* Ba3Sr2SnS6 in C2, no. 5: hybrid DFT (HSE06) (remark: doubtful: it includes the strain energy of another functional's geometry) energy of formation -1.97 eV/atom
* GaAl3BSb5 in R3m, no. 160: hybrid DFT (HSE06) energy of formation -0.04 eV/atom
* Cu2GaAlTe4 in I-42m, no. 121: PET-OMAD-S+D3(BJ) (machine-learned potential) energy of formation -0.16 eV/atom
* SrMgZn2H8 in Cmmm: PET-MAD-S 1.6+D3(BJ) (machine-learned potential) energy of formation -0.08 eV/atom